Task: estimate the r²SCAN+rVV10 result for SiMe3(NMe2) adsorbed on Si(111), with one OH on each top Si atom (coverage 0.87 × 10¹⁴ cm⁻², molecular state) (remark: an idealized termination).
Answer: surface distortion energy 0.24 eV, E_def(adsorbate) 0.06 eV, adsorbate-slab interaction energy, excluding deformation energies -1.05 eV and nonlocal vdW term of the adsorption energy -0.37 eV

Task: estimate the r²SCAN on HSE06 geometries result for Al on Ti's site next to interstitial H in anatase TiO2 (I41/amd) (charge +1, spin 1/2, about Cs symmetry, nucleus: Al with 6 O at 1.84 to 1.98 Å, part of the defect, 1.92 Å from the atom with the most spin) (remark: a lower, rearranged state exists; the isotropic part lacks core polarization).
Answer: ²⁷Al isotropic hyperfine coupling constant -20.1 MHz and ²⁷Al dipolar hyperfine coupling b (A_∥ = a_iso + 2b) 0.97 MHz

Q: What does hybrid DFT (HSE06) give for nitrogen on the oxygen site complexed with lithium on the magnesium site in periclase (magnesium monoxide) (charge +3, spin 1/2, about Cs symmetry, nucleus: N with 2 O at 1.36 Å, 1 Li at 1.86 Å and 3 Mg at 2.34 to 2.46 Å, part of the defect and with the most spin)?
A: The local p-channel spin population (PAW-sphere projection) is 0.455 electrons.

Q: What does r²SCAN+rVV10 give for initially bare α-Al2O3(0001), after replacing 10.2 O per nm² by S (1.37 nm^2 surface supercell) (remark: a rebuilt layer, which a real surface needn't reach)?
A: The mean q_Bader(Al) before modification, lifted surface Al bonded to 3 added S atoms is 2.58 e and the average Bader atomic charge after the modification, for lifted surface Al bonded to 3 of the added S is 2.42 e.

Task: estimate the DD-PBE0 on HSE06 geometries result for sulfur on the oxygen site complexed with copper on the zinc site in B4 zinc monoxide (charge +1, spin 1, about Cs symmetry, nucleus: O with 1 Cu at 1.90 Å and 3 Zn at 2.02 to 2.03 Å, 1.9 Å from the atom with the most spin).
Answer: isotropic hyperfine interaction with the oxygen-17 nucleus -25.7 MHz, ¹⁷O dipolar hyperfine coupling T (A∥ = a_iso + 2T) -19.2 MHz, ¹⁷O quadrupole coupling constant -4.58 MHz and local spin population from Voronoi analysis 0.246 electrons

Task: estimate the PBEsol ΔSCF on r²SCAN+rVV10 geometries result for a Cl atom (in Cl4Ta; bonded to Ta, and to Cu of the surface; one of 3 alike) of the adsorbed product of the step TaCl5 → TaCl4* + Cl* on bare Cu(111) (coverage 1.14 per nm²) (remark: not checked against measurements; the product may have lower forms).
Answer: ΔE_B(Cl 2p3/2) + Φ(adsorbate-free surface), relative to the average over 5 Cl bonded to Ta in gaseous TaCl₅ -2.35 eV

Q: What does ωB97X-D3(BJ) give for the transition state for conversion of TaBr₄I and HI into TaBr₃I₂ and HBr by homogeneous vapor-phase protonolysis (singlet reaction channel)?
A: The r_Ta–Br (breaking bond) is 2.70 angstrom, the Mayer bond order for the Ta-Br bond being cleaved is 0.66, the r_H–I (breaking bond) is 1.84 angstrom, the Mayer bond order for the H-I bond being cleaved is 0.51, the incipient Ta–I bond distance is 2.90 angstrom and the Mayer bond order of the incipient Ta···I bond is 0.66.

Q: What does LAK on r²SCAN geometries give for an O atom (bonded to 3 Ga; 3.68 Å from the defect) at an O vacancy holding one H (charge -1; as H on metal; the missing O was bonded to 3 Ga; nearest metals Ga at 2.0 Å, Ga at 2.0 Å, Ga at 2.6 Å, Ga at 2.7 Å and Ga at 3.0 Å) in amorphous Ga2O3 (remark: such values missed their lab check; a learned potential made the glass; metals trap two of the electrons)?
A: The ¹⁷O quadrupole coupling constant (C_Q) is 5.07 MHz.

Task: estimate the r²SCAN with semicore states result for an O atom (bonded to 1 In and 3 Zn at 1.93 to 2.15 Å) in amorphous In-Zn mixed oxide with a molar In-to-Zn ratio of 1:1 (defect-free, melt-quenched sample 7) (remark: such values missed their lab check; a learned potential made the glass).
Answer: ¹⁷O quadrupole coupling constant (C_Q) -1.94 MHz

Q: What does RPBE give for Ni-segregated Mo(110)/Ru(0001) coincidence interface (areal solute density 1/1.05 nm⁻², commensurate 15:16 surface cells, θ = 24.7°, ε(Ru) = 3%, 0.9%) (remark: not checked against measurements; an idealized interface, with no sites tried inside the Ru)?
A: The ΔE_seg for the most stable segregation site, bulk Mo substitutional reference (negative = attractive) is -0.71 eV.

Q: What does DFT-PBEsol give for grain boundary diffusion of Pt along the Σ5 (310)[001] symmetric tilt grain boundary in fcc Rh (remark: the same calculation in r2SCAN missed its lab check)?
A: The segregation energy relative to the most stable site in bulk Rh (negative = favourable) is -0.19 eV.

Q: What does HSE06 (partly with r²SCAN force constants) + T-matrix and Boltzmann transport give for interstitial Pt in zinc-blende GeSi (F-43m) (ordered model, neutral, 1e20 defects/cm³) (remark: the same calculation in r2SCAN missed its lab check; may not be converged in the phonon mesh; from a small supercell, whose images affect the defect strongly; the real, disordered material conducts heat much less well; rough, as an atom is too loosely held to be harmonic)?
A: The suppression of the phonon thermal conductivity at room temperature is 78 % and the excess thermal resistivity at room temperature is 27 m K/kW.

Task: estimate the RPBE-D3//r²SCAN+rVV10 result for SiH₃(NiPr₂) on pristine rutile-type SnO₂(110) (coverage 0.78 per nm², reacted: split into SiC6H16N (on O) and H (on O), 1 Si-H bond opened) (remark: not checked against measurements; electrons probably enter the slab's conduction band, so it's sensitive to the cell and method; depends on the slab's thickness; other products may be lower).
Answer: reactive adsorption energy relative to the gas-phase molecule (negative = exothermic) -3.61 eV

Task: estimate the BEEF-vdW on rev-vdW-DF2 geometries result for an ordered monolayer of the carboxylic acid C11H5F17O2 (R-COOH → RCOO* + ½ H2, R = 1H,1H,2H,2H-perfluorodecyl) on clean Pd(111) single-crystal surface (3.81 × 10¹⁴ molecules/cm², 1 per cell) (remark: not checked against measurements; r2SCAN+rVV10's magnetism here may be an artefact).
Answer: energy of reaction per attached molecule starting from the unfunctionalised substrate and the gas (negative if downhill) -0.63 eV and Φ_bare 5.46 eV

Q: What does PBEsol ΔSCF on r²SCAN+rVV10 geometries give for an S atom (in C2H5S; bonded to C, and to Si of the surface) of reacted EtSH (split into C2H5S (on Si) and H (on C)) on clean (112̄0) surface of the 4H polytype of SiC (surface concentration Γ = 0.93 nm⁻²) (remark: not checked against measurements; other products may be lower)?
A: The S 2p3/2 binding energy shift vs. S bound to H and C in gaseous EtSH is -2.12 eV.

Q: What does DFT-PBEsol give for zirconium disilicide (Cmcm) (C49, cell axes c < a < b, [010] tensile loading with transverse stresses relaxed to zero)?
A: The true stress in tension at 15% strain is 17.7 GPa, the true stress in tension at 17.5% strain is 19.4 GPa, the true stress in tension at 20% strain is 20.4 GPa, the true stress in tension at 21.2% strain is 20.4 GPa, the true stress in tension at 22.5% strain is 20.3 GPa and the true stress in tension at 25% strain is 18.8 GPa.

Task: estimate the PBEsol on HSE06 geometries result for hydrogen at an interstitial site complexed with titanium on the hafnium site in ferroelectric orthorhombic hafnium(IV) oxide (charge -2, spin 1/2, about C1 symmetry, nucleus: Ti with 7 O at 2.08 to 2.47 Å, part of the defect and with the most spin) (remark: transition-metal guests' couplings missed their lab check; much of the isotropic part may be the PAW potential's error; the electron may be partly the host's own; the orbital term is left out, and may be large).
Answer: ⁴⁷Ti isotropic hyperfine coupling constant 36.2 MHz

Task: estimate the optB88-vdW//rev-vdW-DF2 result for the elementary step CH₃C(CH)(CH₃)NH₂* + O* → CH₃C(C)(CH₃)NH₂* + OH* on W(110) (remark: the same calculation in rev-vdW-DF2 missed its lab check).
Answer: E_a relative to separately adsorbed reactants 1.38 eV

Q: What does harmonic transition-state theory on r²SCAN+rVV10//rev-vdW-DF2 give for the reaction CH4* → CH3* + H* on Ni-terminated δ-Ni2Si(100) (axes b < a < c) precovered with 7.6 CH3 per nm² (cell cross-section 1.05 nm^2) (remark: the same calculation in rev-vdW-DF2 missed its lab check on clean surfaces' barriers; the layer rearranges into a higher form than its reference, and a lower one may exist; the search may have missed a lower arrangement of the layer)?
A: The log10(k_f/s⁻¹) at 200 °C is -7.3, the log10(k_f/s⁻¹) at 300 °C is -4.2, the log10(k_f/s⁻¹) at 400 °C is -2.1, the log10 of the backward rate constant in site⁻¹ s⁻¹ at 300 °C and unit coverages is 11.4 and the base-10 logarithm of the reaction probability per incident gas molecule at 300 °C, if not blocked by the layer is -15.9.

Q: What does r²SCAN+rVV10 give for the reaction H2(g) + CH3* → H* + CH4(g) (exchange with a surface group; the molecule's H atom bonds to the surface group's C atom, and the rest of the molecule stays on the surface) at a surface Ga atom on otherwise bare GaP(110) surface (adsorbate on an adjacent P: H, cell area: 1.25 nm²)?
A: The change in zero-point energy from the separated reactants to the transition state is 0.07 eV and the ZPE contribution to ΔE_rxn (separated products relative to separated reactants) is 0.16 eV.

Task: estimate the ωB97X-D3(BJ) result for the gas-phase protolysis B(CH3)2(OH) + H2O → B(CH3)(OH)2 + CH4.
Answer: B-O bond length in the first product (bond formed by the reaction) 1.38 angstrom, BO_Mayer(B–O) of the new bond in product 1 1.41, Hirshfeld charge of B in the first product 0.26 e, newly formed H–C bond distance in product 2 1.10 angstrom and MBO(H–C) for the new bond in the second product 1.00

Task: estimate the DFT (LDA) result for Al,Cl-codoped t-Hf₀.₅Zr₀.₅O₂ (P42/nmc) with 6.25% Al on the cation sublattice and 3.12% Cl on the anion sublattice (σ = 0, single SQS configuration, Hf₁₅Zr₁₅Al₂O₆₂Cl₂) (remark: the same calculation in r2SCAN+rVV10 missed its lab check).
Answer: relative energy (polar Pca2_1 phase = 0) 20.5 meV per formula unit

Q: What does rev-vdW-DF2 give for CH₃CH₂OH* → CH₃CHOH* + H* on Cp-precovered Ru(0001) (1.9 Cp/nm²) (cell cross-section 1.59 nm^2) (remark: not checked against measurements)?
A: The reaction energy E_rxn, non-interacting separate adsorbates is -0.12 eV.

Q: What does LAK on r²SCAN geometries give for a metal with a share of the trapped electrons at interstitial H (charge -1; with two electrons trapped on metals) in amorphous In-Zn oxide (In:Zn = 1:3) (remark: such values missed their lab check, which had only other elements; a learned potential made the glass; most sites may ionize in a larger cell; most sites include a lasting rearrangement of the glass; most sites are probably less stable than at charge +1)?
A: The mean magnitude of the ¹¹⁵In quadrupolar coupling constant C_Q over 25 sites where that atom is In is 229 MHz, the minimum magnitude of the ¹¹⁵In quadrupolar coupling constant C_Q over 25 In sites is 127 MHz, the magnitude of the ¹¹⁵In NQCC C_Q, highest of 25 In-occupied sites is 409 MHz, the spread (1 s.d.) in the absolute value of the nuclear quadrupole coupling constant C_Q of ¹¹⁵In among 25 sites where the atom is indium is 85 MHz, the average absolute ¹¹⁵In quadrupole coupling constant C_Q for the 7 sites where In is bonded to 3 O is 322 MHz and the average absolute ¹¹⁵In quadrupole coupling constant C_Q for the 15 sites where In is bonded to 4 O is 202 MHz.

Q: What does TASK give for interstitial O atom in the vicinity of the a-HfO₂/a-InGaZnO₄ interface (3.8 Å into a-HfO₂ from interface 1, q = +2: 3 Hf neighbours, q = -2: 1 Ga + 2 Hf + 1 In neighbours) (remark: one site in one model; shallow levels aren't counted; a charge that is stable in HSE06 wasn't tried in r2SCAN; the defect moves or rebonds away from this site; its depth differs with its charge)?
A: The stable charge state q at E_F = E_V (amorphous InGaZnO₄) is 2 e and the q at E_F = E_CBM of amorphous InGaZnO₄ is -2 e.

Q: What does PBEsol on r²SCAN geometries give for Zr on W's site in amorphous W4N (mean over sites) (remark: not checked against measurements; a learned potential made the glass; only 1 site gave a value; sites were chosen for an easy hop of the host's atom)?
A: The binding energy with an adjacent tungsten vacancy, positive when binding is favorable is 0.64 eV, the E_m into a neighbouring V_W is 0.07 eV and the vacancy-hop activation energy relative to W self-diffusion (migration barrier difference minus binding energy) is -1.93 eV.

Task: estimate the HSE06 (partly with r²SCAN force constants) + T-matrix and Boltzmann transport result for Gd on Ga's site in ZnInGaO4 (R3m) (ordered model, neutral, averaged over directions) (remark: the same calculation in r2SCAN missed its lab check; the real, disordered material conducts heat much less well).
Answer: defect concentration for a 10% reduction in lattice thermal conductivity at room temperature 3.5e+19 cm^-3 and defect concentration for a 50% reduction in lattice thermal conductivity at room temperature 9.5e+20 cm^-3

Q: What does PBE0-D3(BJ)/SMD//B3LYP-D4 give for the aqueous cleavage of the Si-O bond of Si(CH2CH2CF3)(CH3)2-OSiH3 (a cluster model of a silylated oxide or low-k film) by acid hydrolysis with H3O⁺ (3 further explicit waters, etchant at 1 mol/L, associative path) (remark: this method missed its lab check; probably too high, as the hydronium must stay beside the bond)?
A: The free energy of activation ΔG_act (25 °C, max. rise from reactants or any prior minimum) is 102.1 kJ mol⁻¹ and the common logarithm of the transition-state theory (TST) rate per bond per second in 1 molar etchant at 25 °C is -5.1.

Task: estimate the DD-PBE0 on HSE06 geometries result for a gallium-site vacancy complexed with tin on the gallium site in cubic gallium monoarsenide (q = -1, S = 1/2, approximately C1 symmetry) (remark: probably depends on the cell's size; sensitive to the k-mesh).
Answer: integrated spin density summed over all As sites 0.85 electrons, integrated spin density summed over all Ga sites 0.15 electrons and integrated spin density summed over all Sn sites 0.00 electrons

Q: What does DFT (r2SCAN) give for an In atom (bonded to 6 O; 3.81 Å from the defect) at interstitial H (charge -1; as a hydroxyl; nearest metals Zn at 2.6 Å, Zn at 2.7 Å, In at 2.7 Å, Ga at 3.0 Å and Zn at 3.2 Å) in non-crystalline In–Ga–Zn oxide with [In]:[Ga]:[Zn] = 2:1:2 (remark: such values missed their lab check, which had only other elements; a learned potential made the glass; it may ionize in a larger cell; metals trap two of the electrons, and in HSE06 such forms are almost never as stable as charge +1; includes a lasting rearrangement of the glass; the sign means little, as η is near 1)?
A: The ¹¹⁵In NQCC (C_Q) is 224 MHz and the quadrupole asymmetry parameter η is 0.92.

Q: What does r²SCAN+rVV10 give for an O vacancy near the interface of La-doped HfO2/SiO2 on Si(001) (4.8 Å into the amorphous HfO2 from interface 2, the first interface of SiO2 with HfO2, total charge 0, reaction: the O vacancy + H2 → 2 H on its cations) (remark: one path at one site in one model; the reactants have a lower arrangement; not checked against measurements)?
A: The initial-state energy relative to the isolated neutral site and gas-phase H₂ is 0.01 eV.

Task: estimate the hybrid DFT (HSE06) result for germanium on the hafnium site in ordered Hf₀.₅Zr₀.₅O₂ (Pc) (total magnetization (μB): 0 for q = 0, 1 for q = -1) (remark: one charge is never the lowest (negative U); from an extrapolated curve; such values missed their lab check).
Answer: reorganization energy in charge state -1, from the optimized geometry of charge state 0 1.82 eV